First-principles data

rev-vdW-DF2 predicts that an ordered monolayer of the phosphonic acid C12H24F3O3P (R-PO(OH)2 → RPO3H* + ½ H2, R = 12,12,12-trifluorododecyl) on bare (0001)-oriented ruthenium surface (3.17 × 10¹⁴ molecules/cm², 1 per cell) (remark: this kind of calculation missed its lab check; such changes were mostly too negative) has a change in work function on coating of -1.58 eV.
r2SCAN+rVV10 on rev-vdW-DF2 geometries predicts that an ordered monolayer of the alkyne C12H5F17 (Si-H* + R-C≡CH → Si-CH=CHR*, R = 1H,1H,2H,2H-perfluorodecyl) on H-capped Si(111) (every first-layer Si bearing a single H) (2.23 × 10¹⁴ molecules/cm², 2 per cell) (remark: this kind of calculation missed its lab check; such changes were mostly too negative) has a change in work function on coating (the step in the vacuum level, with no band bending) of -0.24 eV.
BEEF-vdW on rev-vdW-DF2 geometries gives an ordered monolayer of the sulfonic acid C10H5F17O3S (R-SO3H → RSO3* + H*, R = 1H,1H,2H,2H-perfluorodecyl, H* on a surface anion) on bare α-Al2O3(0001) (2.04 molecules per nm², 2 per cell) (remark: this kind of calculation missed its lab check; such changes were mostly too negative; a surface atom has sunk, which raises the work function, and another form may be as low) a change in work function on coating (the step in the vacuum level, with no band bending) of 0.79 eV.
r2SCAN+rVV10 on rev-vdW-DF2 geometries gives an ordered monolayer of the phosphonic acid C10H6F17O3P (R-PO(OH)2 → RPO3H* + ½ H2, R = 1H,1H,2H,2H-perfluorodecyl) on bare (110)-oriented molybdenum surface (3.58 × 10¹⁴ molecules/cm², 1 per cell) (remark: this kind of calculation missed its lab check; such changes were mostly too negative) a change in work function on coating of -0.40 eV.